* HoRhGe in Pnma: r2SCAN meta-GGA resistivity times mean free path along worst axis 28.3 ×10⁻¹⁶ Ω m²
* Au₃Cu₁₂Pt in #123: r2SCAN meta-GGA states at Fermi level with spin-orbit coupling 0.23 per eV per atom